Computed values

| Crystal | Space group | Theory | Formation energy [eV/atom] |
|---|---|---|---|
| CrRh3 | Pm-3m | r²SCAN | -0.15 |
| Sn2O3 (ditin trioxide) | P2_1/c | optB86b-vdW | -1.65 |